Computed values

With optB88-vdW//r2SCAN+rVV10, we obtain for the reaction Ru(tmm)(CO)3 → Ru(tmm)(CO)2* + CO* (Ru(tmm)(CO)3 = tricarbonyl(trimethylenemethane)ruthenium) at a full inhibitor layer of acetic acid (bound by AcOH → C2H3O* + O* + ½ H2; 3.9 per nm²), less one molecule per cell, on clean Mo(110) surface (supercell area of 1.54 nm²) (remark: not checked against measurements; the inhibitors move aside, over an unknown barrier) a reaction energy with the products still adsorbed, referenced to the separated reactants of -0.90 eV.

Calculations on the reaction CH3S* → CH3* + S* at a full inhibitor layer of methanethiol (bound by MeSH → CH3S* + ½ H2; 6.3 per nm²) on clean Ru(0001) surface (supercell area of 1.57 nm²) with rev-vdW-DF2//r2SCAN+rVV10 (remark: r2SCAN+rVV10 missed its lab check on layers' densities and losses; the products may lie far above their lowest places) yield a reaction energy to the adsorbed products of -0.02 eV.

With r2SCAN+rVV10, we obtain for the reaction O-H* + RuO4 → O-RuO3(OH)* on α-cristobalite SiO2(101) with 4.9 single silanols per nm² (1.63 nm² cell) (remark: not checked against measurements) a reaction energy with the products still adsorbed, referenced to the separated reactants of 0.50 eV.

With rev-vdW-DF2, we obtain for the dissociation of RhO(chd)* into RhO* and chd* on Rh(111) (chd: 1,3-cyclohexadiene) (remark: this method puts whole depositions too far uphill) a reaction energy relative to isolated adsorbed species, without coadsorbate interactions of 0.25 eV.